Calculated properties

With DFT (LDA), we obtain for Mg2Cd4S4TeSe (Cm) (remark: doubtful: it includes the strain energy of another functional's geometry) an E_form of -0.8 eV per atom.

Calculations on CdZn₃Se₃Te (R3m, No. 160) with hybrid DFT (HSE06) yield an E_form of -0.8 eV per atom.

With PBEsol+D3, we obtain for MgCd2Zn3S6 (P31m) (remark: doubtful: it includes the strain energy of another functional's geometry) an E_form of -0.9 eV per atom.

Calculations on NiCu₂ (P3̄m1, No. 164) with DFT (r2SCAN) yield an E_form of 0.0 eV per atom.

Calculations on Ti₄Al₅ (I4/mmm, No. 139) with SevenNet-0 (machine-learned potential) yield an E_form of -0.4 eV per atom.

Calculations on Mo2RuCu (P4mm) with MACE-MPA-0 (machine-learned potential) yield an E_form of 0.2 eV per atom.

Calculations on Tl₄ZrTe₄ (C2/m, No. 12) with r2SCAN+rVV10 (remark: doubtful: it includes the strain energy of another functional's geometry) yield an E_form of -0.6 eV per atom.

With DFT (r2SCAN), we obtain for Mn2ZnC (P63/mmc) (remark: doubtful: it includes the strain energy of another functional's geometry) an E_form of -0.1 eV per atom.

With TM, we obtain for YIn₅O₉ (Cm, No. 8) (remark: doubtful: it includes the strain energy of another functional's geometry) an E_form of -2.0 eV per atom.

With LAK, we obtain for RbCaCl₃ (rubidium calcium chloride) (P4/mbm, No. 127) (remark: doubtful: it includes the strain energy of another functional's geometry) an E_form of -2.6 eV per atom.

With SG4, we obtain for Cu₃SbTeSe₃ (Cm, No. 8) (remark: doubtful: it includes the strain energy of another functional's geometry) an E_form of -0.1 eV per atom.

Calculations on BaAu₂InSn (I4̄m2, No. 119) with DFT (r2SCAN) yield an E_form of -0.6 eV per atom.

Calculations on Cs₄CrSe₂S₂ (C2, No. 5) with hybrid DFT (HSE06) yield an E_form of -1.1 eV per atom.

With r2SCAN+D3(BJ), we obtain for W2MoSe4Te2 (Cm) an E_form of -0.5 eV per atom.

Calculations on RbK₅P₂ (P3m1, No. 156) with DFT (PBEsol) yield an E_form of -0.2 eV per atom.

With PET-OMAD-S+D3(BJ) (machine-learned potential), we obtain for In₃Al₂AsSb₄ (C2, No. 5) an E_form of 0.0 eV per atom.